| formula | space group | case | functional | remark | result | measured |
|---|---|---|---|---|---|---|
| tetragonal Mo2Ag2Cu | I4mm, tetragonal | - | MACE-MPA-0 (machine-learned potential) | - | lowest q = 0 optical phonon frequency ν_opt (minus sign if imaginary) 71.42 1/cm | - |
| antifluorite dimagnesium silicide | - | +2% (111) biaxial strain | HSE | - | calculated Eg 0.5 eV | unstrained Mg2Si (Fm-3m): band gap 0.78 eV (0 K) |
| orthorhombic TiAuB | Cmcm, orthorhombic | with the lattice vectors of TiCuB | GGA-PBEsol | without LO-TO splitting | highest optical phonon frequency at Γ 970 1/cm | - |
| tetragonal Ca8SnGeP2 | I4/mmm, tetragonal | - | r²SCAN+rVV10 | - | DOS near EF (about ±0.4 eV) 0.359 states/eV per atom | - |